LDA predicts that MnCuSb (I-4m2, tetragonal) has a density of states within about 0.4 eV of the Fermi level of 0.566 states/eV per atom and a largest spin moment on one atom of 3.664 μB. Experimentally, MnCuSb (cubic, F-43m) has an ordered moment of 3.9 μB (for Mn, 4.2 K). PBEsol gives AlFe₂V (Fm-3m, cubic) a density of states within about 0.4 eV of the Fermi level of 0.314 states/eV per atom.